At the r2SCAN+SOC level, SbSe5 (space group P2/m) shows a formation energy of 0.01 eV per atom. According to PET-MAD-S 1.6+D3(BJ) (machine-learned potential), ordered InSe0.75S0.25 (space group R3m) (under 1 GPa pressure) has a volume of 27.6 Å³ per atom. According to HSE06+BSE, ZnSiO3 (zinc metasilicate) (space group R3c) has a refractive index at 589 nm with excitons of 1.915. As measured, ZnSiO3 (amorphous) has a refractive index of 1.65 (at 589 nm). At the G0W0+BSE level, zinc-blende BeS (space group F-43m) (-1.5% biaxial strain in the (111) plane, other dimensions held) shows a refractive index at 589 nm with excitons of 2.428. According to HSE06+D3, SO2 (sulphur dioxide) (space group Pmc21) has a density of 2.483 g/cm³, a mean distance to the nearest neighbour of 1.499 Å, a lattice constant a of 4.746 Å, a lattice constant b of 4.579 Å, a lattice constant c of 7.886 Å and a mean distance from the S site to its 3 nearest neighbours of 1.572 Å. In the lab, SO2 (phase not stated) shows a density of 1.928 g/cm³ (82 K). At the PBEsol level, TiScP2 (space group P4/mmm) shows an elastic constant C13 of 37.46 GPa, an elastic constant C33 of 297.7 GPa, an elastic constant C44 of 53.67 GPa, a Drude plasma energy (mean over directions) of 4.661 eV, a Drude plasma energy (in the basal plane) of 4.439 eV and a Drude plasma energy (along c) of 5.075 eV. According to PBEsol, Sc3Si5 (space group P-62m) has a bulk modulus of 108 GPa. According to PBEsol, Hg4ZnS5 (space group R3m) (remark: doubtful) has a lattice thermal conductivity along the c axis at 300 K of 0.809 W/(m K). At the HSE06 level, In2HgZnF10 (space group P-1) (remark: doubtful: it includes the strain energy of another functional's geometry) shows a formation energy of -2.32 eV per atom. At the optB88-vdW level, SnZnMg (space group P63/mmc) shows a formation energy of -0.04 eV per atom. At the mBEEF level, BiAlCdTe (space group R3m) shows a hole mass (harmonic mean over directions) of 0.065 m_e. At the r²SCAN level, InBa2O4 (space group I4/mmm) (remark: doubtful) shows a resistivity at 300 K of 83.4 μΩ cm. At the PBEsol level, Sn2Li2RbCsS4 (space group Cm) shows a density of 3.652 g/cm³, a mean distance to the nearest neighbour of 2.632 Å, a lattice constant a of 15.20 Å, a lattice constant b of 3.982 Å, a lattice constant c of 9.559 Å and a β of the conventional cell of 109.9 °. At the HSE06 level, Cd2Zn3O5 (space group Cm) (+2.4% uniaxial strain along [100]) shows a lattice constant a of 11.52 Å, a lattice constant b of 3.346 Å, a lattice constant c of 8.270 Å, a density of 6.131 g/cm³, a mean distance to the nearest neighbour of 2.023 Å and a shortest distance from Zn to its first shell of neighbours of 1.969 Å. According to rev-vdW-DF2, Lu3AuO6 (space group P-1) has a computed smallest direct gap of 2.065 eV. At the HISS+SOC level, GaLiSeS (space group I212121) shows a mean electron effective mass of 0.30 electron masses.